Simulation summary

With harmonic transition-state theory on optB88-vdW//rev-vdW-DF2, we obtain for the reaction Mo(CH2CHCH2)(CO)* → Mo(CH2CHCH2)* + CO* on Mo(110) (remark: the same calculation in rev-vdW-DF2 missed its lab check on barriers) a log₁₀ of the forward rate constant kf (s⁻¹) at 200 °C of 3.2, a log₁₀ of the forward rate constant kf (s⁻¹) at 300 °C of 5.0, a log₁₀ of the forward rate constant kf (s⁻¹) at 400 °C of 6.3 and a log10 of the reverse rate constant in s⁻¹ at 300 °C, per site at unit coverages of 9.4.

Calculations on *RuO3(OH) + *H → *RuO3 + *H2O on Ru(10-11) with harmonic transition-state theory on r2SCAN+rVV10//rev-vdW-DF2 (remark: the same calculation in rev-vdW-DF2 missed its lab check on barriers; a bond is so stretched that an adsorbate may be little more than its pieces; the saddle is only one stage's, and another may be higher; the barrier may be far too high, as the path may not begin at the reactant's lowest pose; the path may not begin at the reactant's pose; DFT didn't follow the whole path) yield a log10 of the forward reaction rate per site in s⁻¹ at unit coverages and 200 °C of -0.3, a log10 of the forward reaction rate per site in s⁻¹ at unit coverages and 300 °C of 2.0 and a log10 of the forward reaction rate per site in s⁻¹ at unit coverages and 400 °C of 3.7.